When InGaAl2N4 (R3m) (-3.6% biaxial strain in the (0001) plane) is calculated with r²SCAN, the out-of-plane strain normal to (0001) is 1.594 %.

When GaBP₂ (P3m1, trigonal) (-3% equibiaxial strain in (0001)) is calculated with HSE, the out-of-plane strain normal to (0001) is 0.821 %.

When ordered Sn₀.₂Ge₀.₈Se₀.₈Te₀.₂ (R3m, rhombohedral) (-1.5% equibiaxial strain in (0001)) is calculated with r²SCAN, the out-of-plane strain normal to (0001) is 3.200 %.

We ran r²SCAN on TaNbCo₃Cu (R3m, rhombohedral) (-1.5% equibiaxial strain in (0001)) and found that its out-of-plane strain normal to (0001) is 1.187 %.

When CdS (R3m) (+2.25% biaxial strain in the (0001) plane) is calculated with HSE, the out-of-plane strain normal to (0001) is -1.993 %.

We ran r²SCAN on PdAuIn₂ (P3̄m1, trigonal) (-1.5% equibiaxial strain in (0001)) and found that its out-of-plane strain normal to (0001) is 1.341 %.

When Mg4ZnO5 (R-3m) (-1.6% biaxial strain in the (0001) plane) is calculated with r²SCAN, the out-of-plane strain normal to (0001) is 0.701 %.

We ran r²SCAN on HgGa4P4Te (R3m) (-2.4% biaxial strain in the (0001) plane) and found that its out-of-plane strain normal to (0001) is 1.270 %.

When WTe₂ (R3m, rhombohedral) (+3% equibiaxial strain in (0001)) is calculated with r2SCAN+rVV10 (remark: doubtful: two programs disagree under rev-vdW-DF2), the out-of-plane strain normal to (0001) is -2.042 %.

When ScAgO₂ (P6₃/mmc, hexagonal) (-1% equibiaxial strain in (0001)) is calculated with GGA-PBEsol, the out-of-plane strain normal to (0001) is 0.514 %.

When RbAg₃Te₂ (P3̄m1, trigonal) (-0.8% equibiaxial strain in (0001)) is calculated with r²SCAN, the out-of-plane strain normal to (0001) is 1.245 %.

When wurtzite MgTe (P63mc) (-1.5% biaxial strain in the (0001) plane) is calculated with r²SCAN, the out-of-plane strain normal to (0001) is 1.216 %.

We ran r²SCAN on Th₂NAsO (P3m1, trigonal) (+0.5% equibiaxial strain in (0001)) and found that its out-of-plane strain normal to (0001) is -0.384 %.

We ran r²SCAN on AlSiP (P3m1, trigonal) (-4.5% equibiaxial strain in (0001)) and found that its out-of-plane strain normal to (0001) is 2.217 %.

We ran r²SCAN on Pb4SnSe2Te3 (R3m) (-4.5% biaxial strain in the (0001) plane) and found that its out-of-plane strain normal to (0001) is 4.802 %.

When CaMgVI6 (P312) (-1% biaxial strain in the (0001) plane) is calculated with HSE06+D3, the out-of-plane strain normal to (0001) is 0.552 %.